DFT results

When Ca on Hf's site next to S on O's site in monoclinic HfO2 (P21/c) (charge -1, spin 1/2, on the O site with 3 Hf at a mean 2.08 Å, about C1 symmetry, nucleus: O with 3 Hf at 2.08 to 2.15 Å, 2.57 Å from the atom with the most spin) is calculated with HSE (remark: this charge is never the stable one), the isotropic ¹⁷O hyperfine coupling a is -7.37 MHz, the axial ¹⁷O hyperfine coupling b (A∥ = a + 2b) is -4.93 MHz, the net spin on the atom (in its Voronoi cell) is 0.029 electrons, the net s spin on the atom (in its PAW sphere) is 0.001 electrons and the net p spin on the atom (in its PAW sphere) is 0.023 electrons.